First-principles data

orthorhombic AlK2LiP2 (#72) | DFT-r2SCAN | electronic part of the relative permittivity at the r²SCAN level 5.30
orthorhombic B4Li2O7 (#31) | DFT-r2SCAN | electronic part of the relative permittivity at the r²SCAN level 2.67
double perovskite Ba2BiO6Y (#225) | DFT-r2SCAN | electronic part of the relative permittivity at the r²SCAN level 4.31
Si4O7(OH)2 (C2/c) | DFT-r2SCAN | electronic part of the relative permittivity at the r²SCAN level 2.31
monoclinic Br4CaSr (#13) | DFT-r2SCAN | electronic part of the relative permittivity at the r²SCAN level 2.97
KAuS (Cmcm) | DFT-r2SCAN | electronic part of the relative permittivity at the r²SCAN level 4.34
CoBC4N4 (C2/c) | DFT-r2SCAN | electronic part of the relative permittivity at the r²SCAN level 9.06
RhNbO4 (P-421m) | DFT-r2SCAN | electronic part of the relative permittivity at the r²SCAN level 8.74
tetragonal La2MoO6 (#142) | DFT-r2SCAN | electronic part of the relative permittivity at the r²SCAN level 4.21
rhombohedral AgAsF6 (#166) | DFT-r2SCAN | electronic part of the relative permittivity at the r²SCAN level 2.34
defect chalcopyrite Al2CdS4 | DFT-r2SCAN | electronic part of the relative permittivity at the r²SCAN level 4.65
monoclinic Ba2Br5Rb (#14) | DFT-r2SCAN | electronic part of the relative permittivity at the r²SCAN level 3.11